Computed values

| Formula | Space group | Case | Theory | Remark | Result |
|---|---|---|---|---|---|
| Al1 As4 In5 Sb2 | P1 | neutral Cu at an interstitial site, 24-atom cell, from the pure elements | optB88-vdW | doubtful: it includes the strain energy of another functional's geometry | defect formation enthalpy ΔH<sub>f</sub> 1.77 eV |
| Au4 Cu1 Ga1 (010) | Cmmm | 21.7 Å film | r²SCAN | - | average nearest-neighbor distance 2.681 Å; film thickness measured between the outermost atomic centers 19.75 Å; shortest nearest-neighbor distance 2.646 Å |
| V14MoIr | P4/mmm | neutral V vacancy (site 3 of 5), 32-atom cell | GGA-PBEsol | - | near-Fermi-level density of states (DOS, window half-width ≈ 0.4 eV) 1.210 states/eV per atom |
| Ag1 Rh8 W3 | P1 | close pair | r²SCAN+SOC | doubtful: it includes the strain energy of another functional's geometry | defect pairing energy (negative when pairing is favourable) -0.123 eV |
| Ir1 Ru1 Si2 Sr1 | I-4m2 | Pt incorporated on the Ru sublattice, 1 in 5 | OFR2 | - | near-Fermi-level density of states (DOS, window half-width ≈ 0.4 eV) 0.347 states/eV per atom |
| Bi1 Cu2 Sc2 | P4/mbm | neutral N at an interstitial site, 30-atom cell | r²SCAN | - | near-Fermi-level density of states (DOS, window half-width ≈ 0.4 eV) 0.466 states/eV per atom |
| Cs3BAs2 | C2/c | - | PET-OMat-S (machine-learned potential) | - | volume per atom 41.2 Å3/atom |
| open-framework Si (Si24) | Cmcm | W on a lattice site (site 2 of 3), 1 in 36 | r²SCAN | - | ΔE<sub>sub</sub> 3.69 eV |
| CsCl-type FeSi (110) | - | 9.7 Å film | GGA-PBEsol | - | near-Fermi-level density of states (DOS, window half-width ≈ 0.2 eV) 0.577 states/eV per atom |
| Nb3Ge2 | P4/mbm | (100) surface, 10.2 Å film | HSE | - | computed band gap E<sub>g</sub> 0.00 eV |
| Pd3In7 | Im-3m | Sb substituting for Pd, 1 in 12 | r²SCAN | - | cell length a 9.588 Å; average of the 9 shortest interatomic distances from the doping site 3.077 Å; ΔV/V (per-atom volumes) 2.863 % |
| La2Fe4AsPN2 | Amm2 | - | SCAN | - | near-Fermi-level density of states (DOS, window half-width ≈ 0.4 eV) 0.525 states/eV per atom; spin polarization P close to the Fermi level -34.25 %; highest spin moment of any atom 2.964 μB |